| Formula | Space group | Theory | Poisson's ratio (Hill) | Polycrystalline longitudinal sound velocity [km s⁻¹] | Speed of sound (shear waves, polycrystal) [km s⁻¹] | Debye temperature from elastic wave velocities [K] |
|---|---|---|---|---|---|---|
| LaGa2 | Fd-3m | PBEsol | 0.249 | 4.248 | 2.455 | 294.4 |
| Cs₂ThBr₆ (cesium thorium bromide) | Fm3̄m | PBEsol | 0.286 | 1.905 | 1.043 | 102.7 |